Calculated properties

We ran r2SCAN ΔSCF on r2SCAN+rVV10 geometries on a Si atom (bonded to O and 3 C) of intact adsorbed SiMe3(OH) on NiSi(010) (clean surface, Pnma indexing, b = shortest axis) (adsorbed at an areal density of 0.89/nm²) (remark: not checked against measurements; the thin slab distorts; the surface is metastable, as it has a lower form) and found that its initial-state part of the Si 2p3/2 shift (relative to Si bonded to O and 3 C in gaseous SiMe3(OH), after adding the adsorbate-free surface's work function) is 2.00 eV.